Calculated properties

formula, space group, system, functional, remark, isotropic ⁵⁹Co hyperfine coupling a [MHz], axial ⁵⁹Co hyperfine coupling b (A∥ = a + 2b) [MHz]
zinc-blende Si0.5Ge0.5, "F-43m, cubic", "substitutional cobalt on the silicon site, an ordered alloy, charge -2, spin 3/2, about Td symmetry, nucleus: Co with 4 Ge at 2.36 Å, part of the defect and with the most spin", r2SCAN on HSE06 geometries, "transition-metal guests' couplings missed their lab check; the orbital term is left out, and may be large; in a test radical the isotropic part was over 25% off the all-electron value", -37.1, 0.00